DFT results

LaN₃W in C2/c was studied in DFT-LDA, where its magnetization M equals 0.00 μB per atom.
Within HSE, Bi₄O₁₂Ti₃ in Cc is found to have a magnetization M of 0.00 μB per atom.
Li₂Mg₃N₁₀W₅ in R3m was studied in r²SCAN, where its crystal density equals 9.82 g/cc, its signed distance to the hull of all other phases (positive above) equals 18 meV/atom, its E_coh equals 5.75 eV/atom and its density of states at the Fermi level equals 0.16 per eV per atom.
Within r²SCAN+rVV10, C6Cl6 in P21/c is found to have a cell volume per atom of 17.9 Å³/atom.
Within r²SCAN, CrIr3 in P63/mmc is found to have a cell volume per atom of 13.8 Å³/atom.
Al₁₄Mg₃O₂₄ in P-3m1 was studied in r²SCAN, where its crystal density equals 3.61 g/cc, its signed distance to the hull of all other phases (positive above) equals 38 meV/atom and its E_coh equals 6.26 eV/atom.
Within HSE, I₂Zn in P3m1 is found to have a calculated energy gap of 1.86 eV. Experimentally, I2Zn (I41/acd) has a band gap of 4.75 eV.
Within r²SCAN, Mo₈N₁₆Sc₃ in R-3m is found to have an E_surf for the lowest-energy termination of the most easily formed face of 1.55 J m-2 and a work function Φ for the most stable facet and termination of 1.56 eV.
Fe₄ScTi in F-43m was studied in r²SCAN, where its crystal density equals 6.26 g/cc, its signed distance to the hull of all other phases (positive above) equals -8 meV/atom, its E_coh equals 4.78 eV/atom and its density of states at the Fermi level equals 0.41 per eV per atom.
The (001) surface of LaRu2Ge2 in I4/mmm (another cut) was studied in GGA-PBEsol, where its surface formation energy equals 1.34 J m-2.
Within r²SCAN, Ba2B2O5 in P21/c is found to have a bulk modulus K of 66 GPa.
Within r²SCAN+rVV10, Ac₂NaO₂ in I4/mmm is found to have a crystal density of 5.36 g/cc and an E_coh of 5.31 eV/atom.
Hf₂In in P6₃/mmc was studied in r²SCAN, where its crystal density equals 12.11 g/cc, its signed distance to the hull of all other phases (positive above) equals 45 meV/atom, its E_coh equals 5.22 eV/atom and its density of states at the Fermi level equals 1.02 per eV per atom.
Cu₂La₄O₈SSe₂ in Ccce was studied in HSEsol, where its cell volume per atom equals 15.5 Å³/atom.
Within r²SCAN, FeSbTi in F-43m is found to have a crystal density of 6.94 g/cc, a signed distance to the hull of all other phases (positive above) of 22 meV/atom, an E_coh of 4.32 eV/atom and a density of states at the Fermi level of 0.40 per eV per atom.
rock-salt FNa was studied in r²SCAN, where its crystal density equals 2.88 g/cc, its signed distance to the hull of all other phases (positive above) equals -623 meV/atom and its E_coh equals 3.93 eV/atom. Experimentally, it has a density of 2.78 g/cm³ (villiaumite) and a cohesive energy of 3.94 eV per atom (heats of formation).